DFT results

crystal	case	functional	remark	result
clean AlN(10-10) slab	C atom (in C6H18HfN3; bonded to 3 H and N; C-N 1.46 Å) of the adsorbed product of the step Hf(NMe2)4 → Hf(NMe2)3* + NMe2*, coverage 1.08 per nm²	PBEsol ΔSCF on r²SCAN+rVV10 geometries	not checked against measurements; the product may have lower forms	C 1s binding-energy shift relative to gas-phase Hf(NMe2)4 (C bonded to 3 H and N), averaged over 8 atoms of this kind -0.60 eV
β-Si3N4(10-10) with 4.5 NH2/nm² and 4.5 NH/nm²	band of the rock of NH2 bonded to Si (4 modes per cell) at the reacting site before the step N-H* + Hf(NMe2)4 → N-Hf(NMe2)3* + HNMe2, 1.3 nm² cell	r²SCAN+rVV10	such values missed their lab check in r2SCAN+rVV10	harmonic wave number of the lowest-energy mode in the band 927 cm⁻¹; highest harmonic frequency in the band 938 cm⁻¹